First-principles data

NiAl(110) slab with Al/Ni termination carrying adsorbed Al(acac)I2, acac: acetylacetonate; detailed balance with unit sticking on optB88-vdW//rev-vdW-DF2 (remark: the same calculation in rev-vdW-DF2 missed its lab check on binding energies); log10 of the desorption rate constant in s⁻¹ (200 °C) 9.2; log10 of the desorption rate constant in s⁻¹ (300 °C) 11.2; log10 of the desorption rate constant in s⁻¹ (400 °C) 12.6